DFT results

We ran r2SCAN on Y at infinite dilution in ZrPtSi [Pnma, #62] (remark: it replaces Zr; with a chemical potential of -2.33 eV for the replaced atom) and found that its ΔH_sol (elemental solute reference) is -1.99 eV.
When Y at infinite dilution in Ta2Ge [Pnma, #62] is calculated with r2SCAN (remark: it replaces Ta; with a chemical potential of -0.15 eV for the replaced atom), the ΔH_sol (elemental solute reference) is -0.56 eV.
We ran r2SCAN on P at infinite dilution in ThCr2Si2-type SrCo2Si2 (remark: it replaces Si; with a chemical potential of -1.01 eV for the replaced atom) and found that its ΔH_sol (elemental solute reference) is -1.95 eV.
We ran r2SCAN on Zr at infinite dilution in MnP-type nickel germanide (remark: it replaces Ge; with a chemical potential of -0.23 eV for the replaced atom) and found that its ΔH_sol (elemental solute reference) is -0.08 eV.
We ran r2SCAN on a dilute Cu solute in AlB2-type YB2 [P6/mmm] (remark: it replaces B; with a chemical potential of -0.94 eV for the replaced atom) and found that its ΔH_sol (elemental solute reference) is 1.15 eV.
When dilute titanium-site scandium (ScTi) in rocksalt titanium nitride [Fm-3m, #225] is calculated with r2SCAN (remark: with a chemical potential of -2.86 eV for the replaced atom), the ΔH_sol (elemental solute reference) is -3.21 eV.
When Nb at infinite dilution in L12 scandium trialuminide is calculated with r2SCAN (remark: it replaces Sc; with a chemical potential of -1.92 eV for the replaced atom), the ΔH_sol (elemental solute reference) is -1.35 eV.
We ran r²SCAN+rVV10 on Sc at infinite dilution in BaAs3 [C2/m, #12] (remark: it replaces Ba; with a chemical potential of -3.07 eV for the replaced atom) and found that its ΔH_sol (elemental solute reference) is -1.09 eV.
When Si at infinite dilution in Co4Pt5 [I4/mmm, #139] is calculated with r2SCAN (remark: it replaces Pt; with a chemical potential of -0.18 eV for the replaced atom), the ΔH_sol (elemental solute reference) is -1.19 eV.
When Sn at infinite dilution in D03 FeCo3 is calculated with r2SCAN (remark: it replaces Co; with a chemical potential of 0.0 eV for the replaced atom), the ΔH_sol (elemental solute reference) is 0.68 eV.
We ran r2SCAN on Si at infinite dilution in Y2BiO2 [I4/mmm, #139] (remark: it replaces Bi; with a chemical potential of -0.93 eV for the replaced atom) and found that its ΔH_sol (elemental solute reference) is 0.80 eV.
We ran r2SCAN on a dilute Se solute in 4H-Ag [P63/mmc] (remark: it replaces Ag) and found that its ΔH_sol (elemental solute reference) is 0.02 eV, its solution energy at the solubility limit is 0.42 eV and its ΔV on adding the solute is 4.8 Å³ per solute atom.
When Al at infinite dilution in hafnium indium carbide MAX phase [P6_3/mmc, #194] is calculated with r2SCAN (remark: it replaces In; with a chemical potential of -0.94 eV for the replaced atom), the ΔH_sol (elemental solute reference) is -0.67 eV.
When P at infinite dilution in LaRh2Ge2 [I4/mmm, #139] is calculated with r2SCAN (remark: it replaces Ge; with a chemical potential of -1.11 eV for the replaced atom), the ΔH_sol (elemental solute reference) is -1.66 eV.
When Mn at infinite dilution in FeIr3 [Pm-3m, #221] is calculated with r2SCAN (remark: it replaces Fe; with a chemical potential of -0.37 eV for the replaced atom), the ΔH_sol (elemental solute reference) is -1.00 eV.
We ran r²SCAN+rVV10 on Mo at infinite dilution in hexagonal Sb2Te [P-3m1, #164] (remark: it replaces Sb; with a chemical potential of 0.0 eV for the replaced atom) and found that its ΔH_sol (elemental solute reference) is 0.42 eV.
We ran r2SCAN on Cu at infinite dilution in AlTi7N8 [Fm-3m, #225] (remark: it replaces Al; with a chemical potential of -2.23 eV for the replaced atom) and found that its ΔH_sol (elemental solute reference) is 0.59 eV.
When dilute manganese-site zirconium (ZrMn) in zeta-dimanganese nitride [Pbcn, #60] is calculated with r2SCAN (remark: with a chemical potential of -0.04 eV for the replaced atom), the ΔH_sol (elemental solute reference) is -0.94 eV.
When Cu at infinite dilution in PdIn [Pm-3m, #221] is calculated with r2SCAN (remark: it replaces In; with a chemical potential of -0.49 eV for the replaced atom), the ΔH_sol (elemental solute reference) is 0.27 eV.
We ran r2SCAN on Pd at infinite dilution in beta-tungsten (remark: it replaces W) and found that its ΔH_sol (elemental solute reference) is 0.68 eV, its ΔV on adding the solute is -2.3 Å³ per solute atom and its strongest solute–vacancy binding energy among neighboring sites is 0.37 eV.
We ran r2SCAN on Si at infinite dilution in RuIr3O8 [Immm, #71] (remark: it replaces Ru; with a chemical potential of -1.47 eV for the replaced atom) and found that its ΔH_sol (elemental solute reference) is -5.41 eV.
We ran r2SCAN on Ag at infinite dilution in ZrSi2-type hafnium digermanide (remark: it replaces Ge; with a chemical potential of -0.06 eV for the replaced atom) and found that its ΔH_sol (elemental solute reference) is 0.24 eV.
When a dilute In solute in L10 MnIr [P4/mmm] is calculated with r2SCAN (remark: it replaces Ir; with a chemical potential of -0.66 eV for the replaced atom), the ΔH_sol (elemental solute reference) is 0.06 eV.
We ran r2SCAN on P at infinite dilution in C54 titanium digermanide [Fddd, #70] (remark: it replaces Ge; with a chemical potential of 0.0 eV for the replaced atom) and found that its ΔH_sol (elemental solute reference) is -0.49 eV.